When Rh3Al [I4/mmm] is calculated with HSE06 hybrid DFT, the theoretical band gap is 0.00 eV. We ran r2SCAN meta-GGA on Pt4Au4MgAg7 [R3m] and found that its theoretical band gap is 0.00 eV. When Sc3Ga2N5 [Immm] is calculated with DFT (PBEsol), the theoretical band gap is 0.78 eV. We ran N12-SX on CdO [I4/mcm] and found that its theoretical band gap is 0.98 eV. In the lab, CdO (Fm-3m) shows an optical gap of 2.3 eV. When an isolated sheet of CoTeS [P3m1] (1 layer) is calculated with r2SCAN meta-GGA, the theoretical band gap is 0.00 eV. When Mg3CuAl3Ge2 [P-62m] is calculated with HSE06 hybrid DFT, the theoretical band gap is 0.00 eV. We ran DFT (PBEsol) on the (101) face of Hf4GeSi [P4/mcc] (8.1 Å film) and found that its theoretical band gap is 0.00 eV. When an isolated sheet of GeSeTe [C2/m] (2 layers) is calculated with r²SCAN+D3(BJ)+SOC, the theoretical band gap is 0.00 eV. When the (11-20) face of LuLaO2 [R-3m] (6.7 Å film) is calculated with HSE06 hybrid DFT, the theoretical band gap is 0.00 eV. When the (010) face of ZnTiO3 [Cmc21] (6.8 Å film) is calculated with HSE06 hybrid DFT, the theoretical band gap is 3.97 eV. Experiment gives bulk ZnTiO3 (R-3) a band gap of 3.1 eV. When SrMgHfPt2 [I-4m2] is calculated with r2SCAN meta-GGA, the theoretical band gap is 0.00 eV. When the (11-20) face of RbLiGeF6 [P312] (5.2 Å film) is calculated with HISS+SOC, the theoretical band gap is 9.64 eV. We ran r2SCAN meta-GGA on the (001) surface of SrZnF4 [I41/a] (5.8 Å film) and found that its theoretical band gap is 5.77 eV. When the (010) face of SrCaO4 [C2/m] (9.5 Å film) is calculated with HISS, the theoretical band gap is 4.61 eV. When VPt8 [I4/mmm] is calculated with HSEsol, the theoretical band gap is 0.00 eV. When a (100) slab of CaMgGa2Al (about 11 Å thick, with In for the outermost Al) is calculated with HISS, the theoretical band gap is 0.00 eV. We ran HSE06 hybrid DFT on Pd3Ni2 [C2/c] and found that its theoretical band gap is 0.00 eV. We ran rev-vdW-DF2 on the (110) face of CaPtP [Pmc21] (7.7 Å film) (remark: doubtful: the gap is so narrow that the bands may be crossed or inverted) and found that its theoretical band gap is 0.12 eV. We ran HSE06 hybrid DFT on the (100) face of K2SnBr4 [C2/m] (12.4 Å film) and found that its theoretical band gap is 3.57 eV. When PrAlH6 [R-3m] is calculated with HSE03, the theoretical band gap is 3.08 eV. We ran DFT-LDA on a (110) slab of CrIr4 (about 8 Å thick ({210} on the underlying cubic axes), with Au for the outermost Ir) and found that its theoretical band gap is 0.00 eV. We ran HSE06 hybrid DFT on the (100) surface of Au2Ag3Zn6 [C2/m] (18.7 Å film) and found that its theoretical band gap is 0.00 eV. We ran r2SCAN meta-GGA on an isolated sheet of NiSe2 [P-3m1] (5 layers) and found that its theoretical band gap is 0.00 eV. When K2UF6 [P-62m] is calculated with HISS, the theoretical band gap is 5.29 eV. When Sb4As2TeSe3 [Cm] is calculated with vdW-DF2, the theoretical band gap is 0.00 eV. We ran optB86b-vdW on a (001) slab of La3Pt3P2 (about 8 Å thick (on the ordered crystal's own axes), with Pd for the outermost Pt) and found that its theoretical band gap is 0.00 eV. When KAlSTe [I212121] is calculated with HSE06 hybrid DFT, the theoretical band gap is 3.81 eV. When the (110) face of full-Heusler Ba2AuSb (11.5 Å film) is calculated with HISS, the theoretical band gap is 0.87 eV. When TiSiGe [Fdd2] is calculated with WC, the theoretical band gap is 0.00 eV. When MoWRu6Ge8 [R3] is calculated with SCAN, the theoretical band gap is 0.00 eV. When YNiAl4Ge2 [R-3m] is calculated with HSE06 hybrid DFT, the theoretical band gap is 0.00 eV. When the (110) face of Ir4CoAl5 [P4/mmm] (4.2 Å film) is calculated with HSE06 hybrid DFT, the theoretical band gap is 0.00 eV.